Calculated properties

With r2SCAN and HSE06, we obtain for Cu2AsPO7 in Cm a maximum thickness-shear electromechanical coupling coefficient k² of 1.9 %, a highest transverse thin-film piezoelectric coefficient e31,f of 0.49 C/m² and an energy harvesting figure of merit in the optimum orientation of 2.8 GPa.

With r2SCAN+rVV10 and r2SCAN, we obtain for BeCdTe2 in Pmn2_1 a maximum thickness-shear electromechanical coupling coefficient k² of 0.1 %, a highest transverse thin-film piezoelectric coefficient e31,f of 0.08 C/m² and an energy harvesting figure of merit in the optimum orientation of 0.08 GPa.